{"compound": "Co2HfSi2", "space_group": "I4/mmm", "method": "HSE06", "remark": "doubtful: the average over energy may be far from the value at the Fermi level itself, and can even change the other way", "density of states within about 0.2 eV of the Fermi energy [states/eV per atom]": 0.266}